triclinic PtAg4Au7 (space group No. 2) by DFT (r2SCAN) → closest Pt–Au contact distance 2.86 Å, distance between nearest gold atoms 2.87 Å, closest Ag–Au contact distance 2.88 Å
orthorhombic ordered SnSe1.5S0.5 (space group No. 31) by r²SCAN+rVV10 shifted to the HSE06 gap → long-wavelength limit of the optical refractive index n∞ 2.95, ε_inf 8.68, index of refraction at 589 nm 3.49, optical anisotropy Δn in the long-wavelength limit 0.082, birefringence at 589 nm 0.198, direct absorption edge (α = 1 μm⁻¹) 1.84 eV
orthorhombic Cu4ZnGe (space group No. 63) by DFT (r2SCAN) → absorptive part of the interband relative permittivity at 3 eV 7.2, absorptive part of the interband relative permittivity at 5 eV 6.6
ScPtSn (space group P-62c) by DFT (r2SCAN) → elastic tensor component C11 225 GPa, elastic tensor component C12 96.5 GPa, elastic tensor component C13 99.4 GPa, elastic tensor component C33 153 GPa, elastic tensor component C44 73.9 GPa
rhombohedral YOCl by r²SCAN+rVV10 → electron band mass 1.30 m_e
monoclinic NaVF4 (space group No. 14) by hybrid DFT (HSE06) → calculated energy gap 3.44 eV
orthorhombic TlY2CuTe4 (space group No. 63) by r²SCAN+rVV10 → heat of formation -1.15 eV/atom
monoclinic Y4MnIn (space group No. 12) by DFT (r2SCAN) → heat of formation -0.21 eV/atom